Formula, Symmetry, System, Theory, Remark, Result
Br1 O2 U1, "Cmcm, No. 63", "two-dimensional structure, 1 monolayer", rVV10, doubtful: the gap is so narrow that the bands may be crossed or inverted, calculated bandgap energy 0.04 eV
ZnInGeN3, P21, -, DD-r²SCANH, -, calculated widest gap in the density of states around E_F 2.410 eV; calculated energy gap between occupied and unoccupied states 2.410 eV
Fe1 Li1 O3, "P1, No. 1", "neutral lithium monovacancy (V_Li) (site 2 of 2), supercell of 30 atoms", PBEsol+DMFT, not the ground state, maximum PM-phase persistent d-shell moment 2.736 μB; largest instantaneous d-electron local moment 3.023 μB
Ac2 Cl1 N1 O1, "P3m1, No. 156", "neutral actinium monovacancy (V_Ac) (next to 1 N and 3 O), supercell of 30 atoms", r2SCAN, "doubtful: the moment doesn't fit the electron count, so bands are partly filled on this k-mesh", calculated widest gap in the density of states around E_F 1.087 eV; calculated energy gap between occupied and unoccupied states 0.000 eV
Co4 Ni1 Si10, "I4/mmm, No. 139", -, PBEsol, -, heat of formation -0.57 eV/atom
Pd1 Sb1 Sr1 (112̄0), "P6₃/mmc, No. 194", d_slab = 9.0 Å, BEEF-vdW, doubtful: it includes the strain energy of another functional's geometry, E_surf 0.80 J/m2
Al4 Ni1 Rh2 Ru1 (110), "P4mm, No. 99", d_slab = 8.4 Å, HSE06, -, work function Φ 4.85 eV
Ba1 Fe2 O8 P2, "R3̄, No. 148", "tin on the phosphorus site (Sn_P), dopant: Sn, 25%", MS-B86bl, "doubtful: the moment doesn't fit the electron count, so bands are partly filled on this k-mesh", M_tot per cell 14.72 μB; largest local magnetic moment (spin contribution) 3.899 μB